When the (0001) surface of PrAg3Te3 in R-3 is calculated with r2SCAN, the surface formation energy is 0.33 J m-2.

When the higher manganese silicide Mn4Si7(112) surface is calculated with r2SCAN, the ionization potential is 4.36 eV.